crystal & space group & case & functional & remark & Fermi-surface average of vF [10⁵ m/s] \\
\hline
CrSb (chromium antimonide) & P6_3/mmc, No. 194 & at the lattice parameters of CrAs & r2SCAN & doubtful & 5.267 \\